[r²SCAN] tetragonal AlNb14Ti in P4/mmm, V_Nb^0 (site 4 of 5), 32-atom host supercell: density of states within about 0.4 eV of the Fermi level = 1.044 states/eV per atom
[r²SCAN] NiBaO2, (100) thin film, thickness ≈ 14 Å, S substituted for the outermost O: density of states within about 0.2 eV of the Fermi level = 0.191 states/eV per atom, spin polarisation near the Fermi level = 33.46 %, largest spin moment on one atom = 0.200 μB
[HSE] tetragonal Ni4La2GeP3 in P-4m2: density of states within about 0.4 eV of the Fermi level = 0.379 states/eV per atom
[r²SCAN] Ga4NAs2Sb in I-4, O substituting for N, 1 in 4: lattice constant a = 5.555 Å, lattice constant c = 10.80 Å, mean distance from the doped site to its 4 nearest neighbours = 2.100 Å, change in volume per atom = 0.875 %
[GGA-PBEsol] trigonal AlCr8Zr3 in P3m1, Al_Cr^0 (site 1 of 4), pure-element reservoirs, 36-atom supercell: formation energy = -0.48 eV
[GGA-PBEsol] cubic Ir2Si in Fm-3m: bulk modulus = 277 GPa
[PBEsol+DMFT] monoclinic Co2NiSe4: largest lasting moment of a d shell in the paramagnet = 0.238 μB, largest instantaneous moment of a d shell = 1.376 μB, mass enhancement of the quasiparticles = 1.435
[rev-vdW-DF2] (110) tetragonal AlFe2Cr surface in P4/mmm, film 5.9 angstroms in thickness: density of states within about 0.2 eV of the Fermi level = 1.056 states/eV per atom, largest spin moment on one atom = 0.000 μB
[rVV10] tetragonal InPd2Np2 in P4/mbm, Sn_In, substituted fraction x = 1/6 (remark: not the ground state; doubtful: it includes the strain energy of another functional's geometry): substitution energy = -0.84 eV
[optB88-vdW] CaO3 in Aea2, (010) surface, 9.1 Å film (remark: doubtful: it includes the strain energy of another functional's geometry): surface energy = 0.88 J/m²
[GGA-PBEsol] cubic ZnPdRhFe in F-43m: computed band gap = 0.00 eV
[r2SCAN+rVV10] trigonal WTaS2Se2 in P3m1, Se_W^0, pure-element reservoirs, 24-atom supercell (remark: doubtful: it includes the strain energy of another functional's geometry): formation energy = 5.09 eV
[r2SCAN+D4] SrCO3 in Ama2, (110) surface, 8.0 Å film: ionization energy = 5.62 eV
[HSE] (001) tetragonal Ir4CaSi2 surface in P42/mnm, film 5.7 angstroms in thickness (remark: doubtful: it includes the strain energy of another functional's geometry): surface energy = 2.41 J/m²
[GGA-PBEsol] monoclinic SnCdAg2Se4 in Pm, Cd_Sn^0, pure-element reservoirs, 32-atom supercell: formation energy = 0.10 eV
[HSE] (10-10) rhombohedral Al2PtSr surface in R-3m, film 9.9 angstroms in thickness: work function = 3.07 eV
[r2SCAN+SOC] tetragonal Zn2Ag2La in I4/mmm: density of states within about 0.2 eV of the Fermi level = 0.703 states/eV per atom
[r²SCAN] triclinic ZrHfY4O10 in P-1, Cl_O (site 4 of 5), substituted fraction x = 1/20: lattice constant a = 5.482 Å, lattice constant b = 6.620 Å, lattice constant c = 7.566 Å, mean distance from the doped site to its 3 nearest neighbours = 2.672 Å, change in volume per atom = 1.890 %
[r2SCAN+D3(BJ)] triclinic W3TaS5Se3 in P1, Br_Se (site 3 of 3), substituted fraction x = 1/6: lattice constant a = 3.255 Å, lattice constant b = 5.637 Å, lattice constant c = 12.79 Å, mean distance from the doped site to its 3 nearest neighbours = 2.597 Å, change in volume per atom = -1.555 %
[HSE] monoclinic Ta2ZrC3 in C2/c, Ta_Zr^0, pure-element reservoirs, 36-atom supercell (remark: doubtful: it includes the strain energy of another functional's geometry): formation energy = 0.79 eV
[r2SCAN+rVV10] trigonal CrNa3Cl6 in P-31c: largest spin moment on one atom = 2.832 μB
[PET-OMAD-S (machine-learned potential)] orthorhombic Nb3TaN4 in Imm2: formation energy = -1.36 eV per atom
[HISS] (101) tetragonal In8Au surface in I4/mmm, film 8.2 angstroms in thickness: computed band gap = 0.00 eV
[r²SCAN] trigonal Al9Cu2Pt4 in P3m1, V_Pt^0 (site 1 of 4), pure-element reservoirs, 45-atom supercell: formation energy = 3.43 eV